First-principles data

formula, symmetry, case, theory, result, measured
CoCu8, I4/mmm, -, r2SCAN, crystallographic density D_x 9.090 g/cm^3; mean NN distance 2.532 Å; unit cell dimension a 7.597 Å; lattice parameter c 3.591 Å; mean distance between the cobalt site and the 12 closest atoms 2.535 Å, -
RuTi3Al4, P4/mmm, -, r2SCAN, crystallographic density D_x 4.763 g/cm^3; mean NN distance 2.749 Å; unit cell dimension a 3.964 Å; lattice parameter c 7.821 Å; mean distance between the titanium site and the 8 closest atoms 2.791 Å, -
Ba3As2Si2, Immm, -, r2SCAN, crystallographic density D_x 4.857 g/cm^3; mean NN distance 2.874 Å; unit cell dimension a 4.651 Å; unit-cell parameter b 4.896 Å; lattice parameter c 18.55 Å; mean distance between the arsenic site and the 2 closest atoms 2.602 Å, -
Ca2ScRuO6, C2/m, -, HSE06, crystallographic density D_x 4.492 g/cm^3; mean NN distance 2.028 Å; unit cell dimension a 9.487 Å; unit-cell parameter b 5.538 Å; lattice parameter c 5.534 Å; lattice parameter β (conventional cell) 125.0 degrees, -
LaNi4Al, Cmmm, -, r2SCAN, crystallographic density D_x 7.584 g/cm^3; mean NN distance 2.525 Å; unit cell dimension a 5.158 Å; unit-cell parameter b 8.450 Å; lattice parameter c 4.026 Å; mean distance between the aluminum site and the 8 closest atoms 2.471 Å, -
Nb6Co5Cu, Immm, -, PBEsol, crystallographic density D_x 8.928 g/cm^3; mean NN distance 2.631 Å; unit cell dimension a 4.317 Å; unit-cell parameter b 6.085 Å; lattice parameter c 12.97 Å; average Nb-site bond length (first coordination sphere) 2.724 Å, -
HfCo6Sn, P4/mmm, -, PBEsol, crystallographic density D_x 10.91 g/cm^3; mean NN distance 2.590 Å; unit cell dimension a 3.684 Å; lattice parameter c 7.299 Å; mean distance between the cobalt site and the 12 closest atoms 2.597 Å, -
Mo2WN, P6_3/mmc, -, r2SCAN, crystallographic density D_x 12.28 g/cm^3; mean NN distance 2.309 Å; unit cell dimension a 2.839 Å; lattice parameter c 15.10 Å; mean distance between the tungsten site and the 12 closest atoms 2.877 Å, -
Y3ZnGa2, I4/mmm, "ordering with I4/mmm symmetry, 67% of pairs unlike", r2SCAN, crystallographic density D_x 5.778 g/cm^3; mean NN distance 3.077 Å; unit cell dimension a 5.026 Å; lattice parameter c 21.46 Å, -
PbHfS3, R-3c, -, HSE06, crystallographic density D_x 6.913 g/cm^3; mean NN distance 2.586 Å; unit cell dimension a 6.979 Å; lattice parameter c 16.47 Å; shortest interatomic distance involving Pb 2.879 Å, "PbHfS3 (orthorhombic, Pnma): density = 6.84 g/cm³ (X-ray density)"
Kr, Im-3m, -, HSE06+D3, crystallographic density D_x 2.514 g/cm^3; mean NN distance 4.159 Å; unit cell dimension a 4.802 Å; shortest interatomic distance involving Kr 4.159 Å, "Kr (solid, Fm-3m): density = 2.801 g/cm³ (solid at the melting point)"
Ni6Cu2SnPb11, Pm, -, r2SCAN, crystallographic density D_x 11.12 g/cm^3; mean NN distance 2.668 Å; unit cell dimension a 7.629 Å; unit-cell parameter b 4.376 Å; lattice parameter c 13.12 Å; lattice parameter β (conventional cell) 101.1 degrees, -
ScPd2Co, P4/mmm, -, PBEsol, crystallographic density D_x 9.103 g/cm^3; mean NN distance 2.720 Å; unit cell dimension a 3.908 Å; lattice parameter c 3.783 Å; mean distance between the scandium site and the 12 closest atoms 2.734 Å, -
In2GaN3, P3m1, -, r2SCAN, crystallographic density D_x 6.640 g/cm^3; mean NN distance 2.050 Å; unit cell dimension a 3.428 Å; lattice parameter c 16.78 Å; mean distance between the gallium site and the 4 closest atoms 2.027 Å, -
VO2, Pnma, -, PBEsol, crystallographic density D_x 2.951 g/cm^3; mean NN distance 1.789 Å; unit cell dimension a 5.873 Å; unit-cell parameter b 3.796 Å; lattice parameter c 8.374 Å; mean distance between the vanadium site and the 5 closest atoms 1.850 Å, VO2 (P21/c): density = 4.68 g/cm³
MnFe2SiGe, Pm, -, r2SCAN, crystallographic density D_x 6.675 g/cm^3; mean NN distance 2.410 Å; unit cell dimension a 6.583 Å; unit-cell parameter b 3.950 Å; lattice parameter c 10.23 Å; lattice parameter β (conventional cell) 90.09 degrees, -
B1 TaC, -, uniaxial strain ∥ [110]: +1.6%, r2SCAN, crystallographic density D_x 14.30 g/cm^3; mean NN distance 2.228 Å; shortest Ta–X distance (X in the first shell) 2.228 Å; longest Ta bond length in the first coordination shell 2.243 Å; mean transverse strain ε_trans -0.364 %, unstrained TaC (Fm-3m): density = 14.3 g/cm³ (298 K)
Ba2MnMoO6, P4/mmm, -, r2SCAN, crystallographic density D_x 6.499 g/cm^3; mean NN distance 2.119 Å; unit cell dimension a 3.982 Å; lattice parameter c 8.404 Å; mean distance between the molybdenum site and the 6 closest atoms 1.957 Å, -
BaYbCu2Se2F2, P4mm, -, PBEsol, crystallographic density D_x 7.622 g/cm^3; mean NN distance 2.412 Å; unit cell dimension a 3.976 Å; lattice parameter c 8.731 Å, -
B2Al4N5As, P3m1, -, r2SCAN, crystallographic density D_x 3.522 g/cm^3; mean NN distance 1.783 Å; unit cell dimension a 2.892 Å; lattice parameter c 17.86 Å; average B-site bond length (first coordination sphere) 1.714 Å, -
Mn3Si, Pm-3m, -, r2SCAN, crystallographic density D_x 6.367 g/cm^3; mean NN distance 2.610 Å; unit cell dimension a 3.692 Å; mean distance between the silicon site and the 12 closest atoms 2.610 Å, "Mn3Si (cubic, Fm-3m): density = 6.6 g/cm³"
In4Al3Sb4As3, Imm2, -, r2SCAN, crystallographic density D_x 4.991 g/cm^3; mean NN distance 2.656 Å; unit cell dimension a 4.383 Å; unit-cell parameter b 4.396 Å; lattice parameter c 43.24 Å; mean distance between the indium site and the 4 closest atoms 2.711 Å, -
K2HfCu2S4, C2/m, -, HSE06, crystallographic density D_x 4.553 g/cm^3; mean NN distance 2.538 Å; unit cell dimension a 13.95 Å; unit-cell parameter b 3.795 Å; lattice parameter c 7.471 Å; lattice parameter β (conventional cell) 109.2 degrees, -
InF3, R-3c, -, PBEsol, crystallographic density D_x 4.750 g/cm^3; mean NN distance 2.084 Å; shortest In–X distance (X in the first shell) 2.084 Å; longest In bond length in the first coordination shell 2.084 Å, "density = 4.39 g/cm³ (hexagonal, 298 K)"